zinc-blende CdTe in F-43m, +3% shear strain between [001] and [110]
functional: LDA
elastic strain energy: 2.038 meV/atom
shearing stress (τ): 0.663 GPa

Mg4Pt2Ag in R-3m, -2.4% (0001) biaxial strain
functional: r2SCAN
remark: doubtful
elastic strain energy: 10.47 meV/atom

Nb5MoCo4 in P4/mmm, -1.5% biaxial (001) strain at constant perpendicular cell length
functional: PET-OMat-S (machine-learned potential)
remark: doubtful: it relaxed to a cell whose proportions differ from the given one's by over 8%
elastic strain energy: 8.836 meV/atom
average in-plane stress (tensile positive): -6.403 GPa

krypton in Fm-3m, +1% (111) biaxial strain
functional: r²SCAN+D3(BJ)
elastic strain energy: 0.203 meV/atom
average in-plane stress (tensile positive): 0.068 GPa

digallium triselenide in P61, +1% biaxial (10-10) strain at constant perpendicular cell length
functional: PET-OMat-S (machine-learned potential)
elastic strain energy: 1.120 meV/atom
average in-plane stress (tensile positive): 0.653 GPa

La2OsRhSi4 in Amm2, uniaxial [100] strain of -1%
functional: PET-OMAD-S (machine-learned potential)
elastic strain energy: 0.817 meV/atom
applied uniaxial stress (σ > 0 for tension): -1.437 GPa

CdHgZn3Se5 in Imm2, +1% (001) biaxial strain
functional: Stillinger-Weber (force field)
elastic strain energy: 1.505 meV/atom
average in-plane stress (tensile positive): 0.964 GPa

CdZnGeSe4 in I-4, -1.5% (001) biaxial strain
functional: r2SCAN
elastic strain energy: 2.977 meV/atom
average in-plane stress (tensile positive): -1.255 GPa

ScAlCl6, 2D sheet, +1.5% in-plane biaxial strain
functional: LDA
elastic strain energy: 2.368 meV/atom
average in-plane stress (tensile positive): 0.625 N/m

C5H4F2OS2 in C2/c, +1% (100) biaxial strain
functional: r²SCAN+rVV10
elastic strain energy: 0.259 meV/atom
average in-plane stress (tensile positive): 0.256 GPa

Ge2Si3 in Imma, -2% biaxial strain in the (010) plane
functional: Tersoff (force field)
elastic strain energy: 10.53 meV/atom
average in-plane stress (tensile positive): -4.125 GPa

HfZrSn2S8 in C2/m, +2.4% (001) biaxial strain
functional: r2SCAN
elastic strain energy: 8.141 meV/atom
average in-plane stress (tensile positive): 2.256 GPa

C2Cl4N3P in Cmcm, uniaxial [001] strain of -3%
functional: PET-OMat-S+D3(BJ) (machine-learned potential)
elastic strain energy: 1.654 meV/atom
applied uniaxial stress (σ > 0 for tension): -1.036 GPa

Ga3AlTeSe3 in P3m1, +1% (0001) biaxial strain
functional: CHGNet 0.3.0+D3(BJ) (machine-learned potential)
elastic strain energy: 1.458 meV/atom
average in-plane stress (tensile positive): 0.822 GPa

BaSr2Ti3O9 in P-3m1, +2.4% (0001) biaxial strain
functional: SevenNet-l3i5 (machine-learned potential)
elastic strain energy: 14.58 meV/atom
average in-plane stress (tensile positive): 7.577 GPa

LaPd4Al3 in C2/m, +2% biaxial (0001) strain at constant perpendicular cell length
functional: r2SCAN
remark: doubtful
elastic strain energy: 12.06 meV/atom